Simulation summary

## C8H6CrSe4 [P-1]
LDA results
remark: doubtful: it includes the strain energy of another functional's geometry
enthalpy of formation: 0.49 eV/atom

## CuAsSe4 [I-4]
PBEsol+DMFT results
largest long-lived d-shell local moment in the paramagnetic state: 0.038 μ_B
highest instantaneous on-site magnetic moment of the d electrons: 0.453 μ_B
quasiparticle mass enhancement 1/Z: 1.006